Calculated properties

compound & space group & method & remark & electron effective mass m* [mₑ] \\
\hline
MnSbO$_2$I & P2$_1$/m & AM05+U & not the ground state; doubtful & 0.84 \\
SnHfSi$_2$O$_7$ & C2 & optPBE-vdW & - & 1.19 \\